Calculated properties

We ran r²SCAN on rhombohedral V$_4$Cr [R$\bar{3}$m, no. 166] and found that its electronic DOS in a window of about ±0.2 eV centered on the Fermi energy is 1.312 states/eV per atom.
When rhombohedral Si$_5$C$_3$ [R3m, no. 160] (-2% uniaxial strain along [0001]) is calculated with HSE, the electronic DOS in a window of about ±0.2 eV centered on the Fermi energy is 0.127 states/eV per atom, the strain energy per atom is 6.967 meV atom⁻¹ and the σ (uniaxial, tension positive) is -7.386 GPa.